DFT results

Task: estimate the MACE-MPA-0 (machine-learned potential) result for a neutral Ba-site vacancy (VBa) (3-fold site) in AgSrBa2 (R3m, no. 160) (28-atom cell, from the pure elements).
Answer: defect formation enthalpy ΔH_f 0.92 eV

Q: What does PBEsol give for ordered KTa0.5Nb0.5O3 (Imm2, no. 44)?
A: The E_mix (ref. KNbO3 and KTaO3, both Amm2) is 2.464 meV per atom.

Task: estimate the r2SCAN+D3(BJ) result for ordered Mo0.75W0.25Se2 (Imm2, no. 44).
Answer: calculated VBM–CBM gap 1.00 eV

Q: What does HSE06 give for NiFr2H2F2 (Fmmm, no. 69)?
A: The electron effective mass is 0.98 mₑ.

Task: estimate the PBEsol result for ordered Cd0.6Zn0.4Se0.2S0.8 (Cm, no. 8).
Answer: harmonic mean of the directional hole effective masses 0.326 mₑ

Q: What does HSE06 give for the Sn2HfSiO8 (001) surface (Immm, no. 71) (10.0 Å film)?
A: The E_vac − E_CBM is 4.72 eV.

Q: What does LDA give for a neutral Rh-site vacancy (VRh) in CoRh2IrO8 (Cmmm, no. 65) (24-atom cell) (remark: doubtful)?
A: The net magnetic moment of the simulation cell (spin only) is 1.425 Bohr magnetons.

Task: estimate the SevenNet-l3i5 (machine-learned potential) result for InNiCu2 (Cmcm, no. 63).
Answer: bulk modulus B_0 126 GPa

Task: estimate the r2SCAN+D3(BJ)-ATM result for the Ga3NbTi4 (101) surface (I4/mcm, no. 140) (11.2 Å film).
Answer: net magnetic moment μ 0.43 μB/atom

Q: What does PET-MAD-S 1.6 (machine-learned potential) give for a neutral Te-site vacancy (VTe) in AgPt2Te3 (P-3m1, no. 164) (36-atom cell, from the pure elements)?
A: The defect formation enthalpy ΔH_f is 2.47 eV.

Task: estimate the PBEsol result for the (110) surface of AgInSn2 (P4/mmm) (4.7 Å film).
Answer: work function Φ 4.44 eV

Q: What does PBEsol give for the (100) surface of Ga2Sn2Bi (P4/mbm) (4.3 Å film)?
A: The surface formation energy is 0.46 J/m².